First-principles data

DFT (r2SCAN) run on Cu8PtNi (P4/m), under biaxial strain of +0.8% in the (001) plane (remark: doubtful) finished: density of electronic states g(E) within roughly 0.2 eV on either side of the Fermi level = 0.428 states/eV per atom
DFT-PBEsol run on Y2SrF8 (C2/m) finished: mean atomic volume = 13.0 Å³/atom